We ran HSE06 on a neutral N-site vacancy (VN) (site 1 of 8) in ScAlN$_{2}$ [Pm] (simulation box of 32 atoms) and found that its computed largest energy gap near the Fermi level is 1.591 eV and its computed HOMO-LUMO gap is 0.000 eV.

We ran MN12-SX on a neutral Se vacancy (site 2 of 4) in Mg2Cd3SSe4 [Cm] (30-atom cell) and found that its computed largest energy gap near the Fermi level is 2.207 eV and its computed HOMO-LUMO gap is 2.207 eV.